clean (110) surface of molybdenum, band of the umbrella of CH3 bonded to Mo and Si (mixed with the antisymmetric deformation of CH3 bonded to Mo and Si; 3 modes per cell) at the reacting site after the step SiHMe3 → SiMe3* + H*, 1.1 nm² per periodic cell / GGA-PBEsol (remark: such values missed their lab check in r2SCAN+rVV10; the product may have lower forms) / harmonic wavenumber (intensity-weighted mean) 1269 cm-1
bixbyite yttrium(III) oxide, O self-interstitial neighboring Zr substituting for Y, charge -1, on the Y site with 6 O at 2.25 to 2.33 Å, atom: Y with 7 O at 2.25 to 2.45 Å, 2.3 Å from the defect / r2SCAN ΔSCF (remark: such values missed their lab check, which had only other elements) / core-level Y 3d binding-energy shift (relative to the same site in the perfect crystal) -0.32 eV / core-level Y 3d binding-energy shift (relative to the mean over Y's sites in the perfect crystal) -0.35 eV / initial-state part of the Y 3d shift (relative to the same site in the perfect crystal) -0.30 eV / final-state (screening) part of the Y 3d shift (relative to the same site in the perfect crystal) -0.02 eV
clean GaN(000-1)-(2×2) surface with Ga adatoms, neutral Ca atom on Ga's site, in-plane supercell area 1.05 nm² / RPBE//r2SCAN+rVV10 (remark: r2SCAN+rVV10 missed its lab check; the polar slab has an unscreened field) / segregation energy from the sixth atomic layer to an adatom's place (negative if favourable) -4.13 eV / segregation energy from the sixth atomic layer to the second atomic layer (negative if favourable) -2.47 eV / segregation energy from the sixth atomic layer to the fourth atomic layer (negative if favourable) -0.20 eV
clean (110) surface of tungsten, band of the C-C stretch of CH bonded to two C and W (mixed with the bend of CH bonded to two C and W; the higher in wavenumber of 2 such; 2 modes per cell) at the reacting site after the step RuCp2 → Ru(C5H5)* + C5H5*, 1.1 nm² per periodic cell / r2SCAN+rVV10 (remark: the product may have lower forms) / mean length of the stretching bonds 1.477 Å / Cartesian force constant between the bond's two atoms (along the bond) 19.1 eV/Å² / share of the named motion in the band 42 %
α-Al2O3 (R-3c), Si on Al's site next to interstitial H, net spin 0 μB at charge +2 and 1 μB at charge +1 / DD-r2SCAN (remark: it has rearranged away from the named sites; one charge is never the lowest (negative U); the pair isn't bound at some charges) / transition level above valence band (+2/+1) 6.85 eV / transition level below conduction band (+2/+1) 3.30 eV
reaction AlH(N(CH3)3)* → Al(N(CH3)3)* + H* on Al/Cu-terminated θ-CuAl2(101) / RPBE//rev-vdW-DF2 / activation barrier from the adsorbed reactant 0.29 eV
non-crystalline In–Ga–Zn oxide with [In]:[Ga]:[Zn] = 1:3:6, Zn atom (bonded to 4 O; 3.37 Å from the defect) at an O vacancy (charge 0; the missing O was bonded to 1 Ga and 2 Zn; nearest metals Zn at 1.3 Å, Ga at 1.6 Å, Ga at 2.8 Å, Zn at 2.9 Å and Zn at 3.4 Å) / LAK on r2SCAN geometries (remark: such values missed their lab check; a learned potential made the glass) / quadrupole coupling C_Q of ⁶⁷Zn 18.3 MHz
α-cristobalite SiO<sub>2</sub>(101) with OSiMe3 and OH coverages of 2.4 and 2.4 nm⁻², B atom (bonded to 3 H, and to O of the surface) of intact adsorbed BH3, surface coverage 0.61 nm⁻² / HSE06 ΔSCF on r2SCAN+rVV10 geometries (remark: its lab check passed, but had no case like this; one of several forms of this termination; at best metastable, as a reacted form is lower) / core-level B 1s binding energy (from the vacuum level of the adsorbate-free surface, calibrated to one measured line) 193.86 eV
dinickel silicide (Pnma), Pt<sub>i</sub> migration, lattice parameters b < a < c / RPBE on r2SCAN geometries (remark: not checked against measurements; the whole cell distorts, so it may depend on the cell's size) / migration barrier (along [010]) 1.19 eV / migration barrier (within the (100) plane) 1.25 eV / migration barrier (in all three dimensions) 1.39 eV / solution energy at the highest saddle (against bulk Pt) 3.84 eV
BiSbTe3 (P2/m), interstitial Ti, an ordered alloy / r2SCAN+rVV10 with HSE06 band edges (remark: an unsure finite-size correction; a lower state may be missing; this method missed its lab check on levels) / zero phonon line (electron capture at charge +3) 0.30 eV / relaxation energy (electron capture at charge +3) 0.01 eV / emission width at 300 K (electron capture at charge +3) 0.05 eV
amorphous oxide of Ga and Zn in the atomic ratio 2:1, O atom (bonded to 2 Ga and 2 Zn; 3.00 Å from the defect) at an O vacancy (charge +2; the missing O was bonded to 2 Ga and 1 Zn; nearest metals Ga at 1.9 Å, Ga at 2.0 Å, Zn at 2.0 Å, Zn at 3.2 Å and Ga at 3.3 Å) / HSE06 on r2SCAN geometries (remark: such values missed their lab check; a learned potential made the glass; includes a lasting rearrangement of the glass; the sign means little, as η is near 1) / quadrupole coupling C_Q of ¹⁷O -2.12 MHz
fluorinated bixbyite In2O3(111), with 3.4 F per nm², top In atom (originally bonded to 3 O and 3 F) carrying 1 OiPr (the surface has 1 F fewer), 1.78 nm² cell / r2SCAN+rVV10 / Bader charge of the In atom 2.00 e / total Bader charge of the ligands -0.61 e / outward displacement of the In atom 0.02 Å / length of the In atom's shortest bond to the surface 2.11 Å / number of the In atom's remaining bonds to the surface 5
isolated Cr adatom at the B-type step (triangular microfacet) on Ir(111) / RPBE (remark: the same calculation in r2SCAN+rVV10 missed its lab check on barriers) / hopping barrier on the upper terrace 0.175 eV / hopping barrier along the step's foot 0.335 eV / barrier for descending the step by a hop, from its upper edge 0.323 eV / Ehrlich-Schwoebel barrier by a hop (descent saddle less terrace saddle) 0.176 eV / barrier for descending the step by exchange, from its upper edge 0.744 eV / Ehrlich-Schwoebel barrier by exchange (descent saddle less terrace saddle) 0.596 eV
amorphous InGaZnO4 (cooled at 3 K/ps), O atom (neighbours Ga at 1.83 Å (which has 4 O), Zn at 1.88 Å (4 O), Zn at 2.02 Å (4 O)), defect-free, quenched sample 7, 1 eV broadening, energy scale calibrated to ZnO's measured peak / LAK with a full core hole on r2SCAN geometries (remark: not checked against measurements; a learned potential made the glass) / peak cross-section of the O K-edge absorption (1st of 4 peaks) 1.11 Mb / peak cross-section of the O K-edge absorption (2nd of 4 peaks) 0.90 Mb / peak cross-section of the O K-edge absorption (3rd of 4 peaks) 0.53 Mb / peak cross-section of the O K-edge absorption (4th of 4 peaks) 0.52 Mb
perovskite SrTiO3 with 4 Ba for Sr in 8 formula units, one quasi-random cell, (110) film at 0% biaxial strain, space group Cc / r2SCAN+rVV10 (remark: not checked against measurements; for one orientation of the dopants) / strain energy relative to the stress-free cell -0.1 meV per formula unit / mean in-plane stress (positive if tensile) 0.1 GPa
tetragonal (P42/nmc) HfO2 with Sr on 3.12% of the cation sites, compensating vacancies on 1.56% of the O sites and uncompensated vacancies on 3.12% of the O sites, stress-free, one quasi-random Hf31SrO61 cell / r²SCAN (remark: not checked against measurements; the tetragonal cell is distorted, and is tetragonal only on average) / shortest edge of the pseudocubic cell 5.084 Å / middle edge of the pseudocubic cell 5.094 Å / longest edge of the pseudocubic cell 5.158 Å
Si dangling bond (backed by three O) with added OH near the interface of SiO2 on Si0.5Ge0.5(001) strained to Si, depth in a-SiO<sub>2</sub> = 3.2 Å, relative to interface 2 / r²SCAN (remark: one site in one model; the site was built around H, so may be tight; a lower structure may be missing; not checked against measurements) / passivation reaction energy (negative if exothermic) exchanging atoms with O2 molecules and H2 molecules (Fermi level at mid-gap of Si0.5Ge0.5) -5.45 eV / passivation reaction energy (negative if exothermic) from H2O, releasing 1/2 H2 (Fermi level at mid-gap of Si0.5Ge0.5) -2.97 eV
fluorinated monoclinic ZrO<sub>2</sub>(001), with 7.5 bridging F per nm², after replacing 1.9 O per nm² by 2 F each, reaction O(surface) + F2(g) → 2 F(surface) + 1/2 O2(g), 1.07 nm² slab cell / HSE06//r2SCAN+rVV10 (remark: not checked against measurements; a rebuilt layer, which a real surface needn't reach) / mean reaction energy (from zero up to this coverage) -4.76 eV
clean (110) face of GaAs, reaction As(CH3)3(g) → As(CH3)2* + CH3* (dissociative adsorption; As(CH3)2 goes to the As atom and CH3 to the Ga atom) at two bonded surface atoms (bare Ga and bare As), in-plane supercell area 1.35 nm² / r2SCAN+rVV10 / zero-point correction to the activation barrier (from the adsorbed state) -0.10 eV / zero-point correction to the transition-state energy (relative to the separated reactants) -0.03 eV / zero-point correction to the adsorption energy before reaction 0.06 eV / zero-point correction to the reaction energy (from the separated reactants to the product) 0.00 eV
amorphous oxide of Ga and Zn in the atomic ratio 5:1, Ga atom (with a share of the trapped electrons; neighbours O at 1.88, 1.95, 2.03 and 2.09 Å; nearest metal Ga at 2.41 Å; 2.56 Å from the defect) at interstitial H (charge -1; as a hydroxyl; nearest metals Ga at 2.4 Å, Ga at 2.6 Å, Ga at 2.7 Å, Zn at 3.0 Å and Ga at 3.2 Å) / r2SCAN ΔSCF (remark: not checked against measurements; a learned potential made the glass; metals trap two of the electrons; without the cell's charged background, about 0.2 eV higher per unit of positive charge) / core-level Ga 2p binding-energy shift (relative to its element's mean in the defect-free film) -0.58 eV
gas-phase abstraction W((CH3)3CN)2(N(CH3)2)2 + H → W((CH3)3CN)2(CH3NCH2)(N(CH3)2) + H2 / transition-state theory with Eckart tunneling on PBE0-D3(BJ)//ωB97X-D3(BJ) (remark: not checked against measurements) / log10 of the rate constant in cm³ molecule⁻¹ s⁻¹ (100 °C, high-pressure limit) -10.8 / log10 of the rate constant in cm³ molecule⁻¹ s⁻¹ (200 °C, high-pressure limit) -10.7 / log10 of the rate constant in cm³ molecule⁻¹ s⁻¹ (300 °C, high-pressure limit) -10.6 / log10 of the rate constant in cm³ molecule⁻¹ s⁻¹ (400 °C, high-pressure limit) -10.5
amorphous oxide of Ga and Zn in the atomic ratio 1:1, Zn atom (bonded to 4 O; to 3 O without the defect; 3.58 Å from the defect) at an O vacancy (charge +2; the missing O was bonded to 2 Ga and 1 Zn; nearest metals Zn at 2.0 Å, Ga at 2.2 Å, Ga at 2.9 Å, Zn at 3.3 Å and Ga at 3.5 Å) / HSE06 on r2SCAN geometries (remark: such values missed their lab check; a learned potential made the glass) / quadrupole coupling C_Q of ⁶⁷Zn 43.1 MHz
non-crystalline In–Ga–Zn oxide with [In]:[Ga]:[Zn] = 2:1:3, O atom (bonded to 2 In and 2 Zn; 3.10 Å from the defect) at interstitial H (charge -1; as a hydroxyl; nearest metals Zn at 2.3 Å, Zn at 2.4 Å, Zn at 2.5 Å, Zn at 2.6 Å and In at 2.8 Å) / LAK on r2SCAN geometries (remark: such values missed their lab check; a learned potential made the glass; metals trap two of the electrons, and in HSE06 such forms are almost never as stable as charge +1; includes a lasting rearrangement of the glass) / quadrupole coupling C_Q of ¹⁷O 1.47 MHz
gaseous GaH(NH2)2, name: diamidohydridogallium / binary-encounter-Bethe (BEB) theory on G0W0 levels//ωB97X-D3(BJ) (remark: not checked against measurements) / electron energy at the peak of the ionization cross section 78 eV